DFT results

We ran r2SCAN on Fe$_3$Ni$_6$Cu in P2$_1$/m and found that its net spin moment is 1.33 μB/atom. When AgMgRuF$_6$ in P$\bar{3}$1c is calculated with r2SCAN, the net spin moment is 0.11 μB/atom. We ran r2SCAN on Am$_2$Ge$_2$O$_7$ in Fd$\bar{3}$m and found that its net spin moment is 1.09 μB/atom. When Cs$_2$Co$_3$CrF$_{12}$ in R$\bar{3}$m is calculated with r2SCAN+U, the net spin moment is 0.39 μB/atom. When TlCoIrCl$_6$ in C2 is calculated with r2SCAN+U+rVV10, the net spin moment is 0.00 μB/atom. We ran r2SCAN+rVV10 on Tl$_3$ScNp$_2$Te$_6$ in C2/m and found that its net spin moment is 0.00 μB/atom. We ran r2SCAN on La5CrPb3 in P-62m and found that its net spin moment is 0.00 μB/atom. We ran r2SCAN+U+rVV10 on PbVOBr$_4$ in C2 and found that its net spin moment is 0.00 μB/atom. We ran r2SCAN on Y$_2$TiSi$_2$ in P4/mbm and found that its net spin moment is 0.00 μB/atom. When KV$_5$Te$_8$ in C2/m is calculated with r2SCAN+rVV10, the net spin moment is 0.71 μB/atom. When Mo$_2$CrSi in Ama2 is calculated with r2SCAN, the net spin moment is 0.00 μB/atom. When ZrMnNi in Imma is calculated with r2SCAN, the net spin moment is 0.90 μB/atom. When SrMn$_3$Cr$_4$O$_{12}$ in Im$\bar{3}$ is calculated with r2SCAN+U, the net spin moment is 1.15 μB/atom. When TaV$_6$Al in Amm2 is calculated with r2SCAN, the net spin moment is 0.00 μB/atom. When ScCo$_2$Ge$_2$ in I4/mmm is calculated with r2SCAN, the net spin moment is 0.00 μB/atom. We ran r2SCAN on NaTcF$_5$ in C2/c and found that its net spin moment is 0.00 μB/atom.